Simulation summary

Gd2B3C2(010) [No. 65] (slab thickness = 13.6 Å) was studied in DFT (PBEsol), where its E_vac − EF equals 5.33 eV.
The (010) surface of CdSiN2 [Pna21] (6.7 Å film) was studied in DFT (r2SCAN), where its VBM depth below vacuum equals 5.75 eV.
A neutral Ga antisite on the As site (site 1 of 2) in Ga5As3Sb2 [No. 119] (30-atom cell, chemical potentials of the pure elements) was studied in hybrid DFT (HSE06) (remark: doubtful: it includes the strain energy of another functional's geometry), where its formation energy E_f equals 2.42 eV.
MoW2Ge3Si3 [No. 107] was studied in DFT (r2SCAN), where its bulk modulus K equals 204 GPa.
YMg5(101) [No. 123] (slab thickness = 16.7 Å) was studied in HISS (remark: doubtful), where its DOS within ~0.2 eV of EF equals 0.514 states/eV per atom.
Within DFT (r2SCAN), TiZr4C5(110) [No. 139] (slab thickness = 4.6 Å) is found to have an E_surf of 1.69 J m-2.
Within DFT (PBEsol), Sc6PAs5(010) [No. 12] (slab thickness = 5.7 Å) is found to have an E_surf of 1.56 J m-2.
Within DFT (r2SCAN), RhLa2MgO6(010) [No. 14] (slab thickness = 11.2 Å) is found to have an E_surf of 1.42 J m-2.
Within r²SCAN+SOC, a neutral Ge vacancy (8-fold site) in Mg4SrGe3 [No. 123] (periodic cell with 32 atoms) is found to have a DOS within ~0.4 eV of EF of 0.223 states/eV per atom.
Within DFT (r2SCAN), Al2Ga2La [No. 139] is found to have a DOS within ~0.4 eV of EF of 0.415 states/eV per atom.
A neutral W antisite on the Rh site (next to 10 Rh and 2 W) in Rh5W [No. 189] (periodic cell with 36 atoms) was studied in hybrid DFT (HSE06), where its DOS within ~0.4 eV of EF equals 0.711 states/eV per atom.
Within r²SCAN+SOC, a neutral Ga vacancy in CoGa2Al6 [P31m] (54-atom cell) is found to have a DOS within ~0.4 eV of EF of 0.325 states/eV per atom.